Calculated properties

Crystal	System	Method	Remark	Thermodynamic threshold energy at 0 K [eV]
appearance of Cl⁺ from gaseous CClI2 under electron impact (co-products: CI2 + 2 e⁻)	-	PBE0-D3(BJ)//ωB97X-D3(BJ)	not checked against measurements	16.27
gas-phase dissociative ionization e⁻ + AlCl(OiPr) → AlCl⁺ + OiPr + 2 e⁻	-	B2GP-PLYP-D3(BJ)//ωB97X-D3(BJ)	not checked against measurements	12.09
appearance of H⁺ from gaseous MoH4 under electron impact (co-products: MoH3 + 2 e⁻)	-	PBE0-D3(BJ)//ωB97X-D3(BJ)	not checked against measurements	15.99
the gas-phase dissociative electron attachment e⁻ + VO(OH) → V(OH) + O⁻	-	PBE0-D3(BJ)//ωB97X-D3(BJ)	not checked against measurements	4.77
gas-phase ion-pair formation e⁻ + MoCp(allyl)(CO)2 → MoCp(allyl)(CO)⁻ + CO⁺ + e⁻	-	ωB97M-V//ωB97X-D3(BJ)	not checked against measurements	14.87
gas-phase dissociative electron attachment e⁻ + GeMe3Cl → GeMe3⁻ + Cl	-	ωB97M-V//ωB97X-D3(BJ)	not checked against measurements	3.29
gas-phase dissociative ionization e⁻ + dmamp → (CH3)2NCH2C(O)CH3⁺ + CH3 + 2 e⁻	parent molecule: 1-dimethylamino-2-methyl-2-propoxyl radical	B2GP-PLYP-D3(BJ)//ωB97X-D3(BJ)	not checked against measurements	7.61
F⁻ formation from gaseous SnFI by electron-induced ion-pair dissociation, leaving SnI⁺	-	PBE0-D3(BJ)//ωB97X-D3(BJ)	not checked against measurements	8.63